Simulation summary

CaCdC4N4S4 (C2); r2SCAN (remark: without LO-TO splitting); ω$_{max}$(Γ): 2060 1/cm
TaTiNb4Si4 (P4/m), -0.5% biaxial strain in the (001) plane; PBEsol (remark: without LO-TO splitting); ω$_{max}$(Γ): 488 1/cm
LaRh2B2N (I4/mmm); PBEsol (remark: without LO-TO splitting); ω$_{max}$(Γ): 1161 1/cm
PtNi$_{2}$Ge$_{4}$ (No. 166); HSE06 (remark: without LO-TO splitting); ω$_{max}$(Γ): 267 1/cm
hexagonal delafossite YCuO$_{2}$, at 5 gigapascals; PBEsol (remark: without LO-TO splitting); ω$_{max}$(Γ): 762 1/cm
Ni$_{5}$SiAs (No. 123), [001] axis strained uniaxially by -0.5%; PBEsol (remark: without LO-TO splitting); ω$_{max}$(Γ): 329 1/cm
Mg$_{2}$ZnCdTe$_{4}$ (No. 6), +1.2% (001) biaxial strain; r2SCAN (remark: without LO-TO splitting); ω$_{max}$(Γ): 256 1/cm
CdAlSbSe (No. 160); HSE06 (remark: without LO-TO splitting); ω$_{max}$(Γ): 343 1/cm